First-principles data

Dy6Ni13Zn4 intermetallic (space group Im-3m, no. 229) by DFT (PBE) (remark: 4f levels left out) -> calculated lowest unoccupied minus highest occupied band energy on the Brillouin-zone sampling grid (can exceed the band gap, 0 if smaller than 0.1 eV) 0.00 eV
ordered Sn0.5Si0.5O2 (space group C222_1, no. 20) by r2SCAN meta-GGA -> me* 0.54 m_e